r2SCAN gives H in an interstitial position in TiAlN2 in I4_1/amd, tetragonal (additional low-lying site, H in 1-fold N coordination, offset by 0.90 Å from the nearest unrelaxed N position) a shortest H-N distance of 1.04 Å.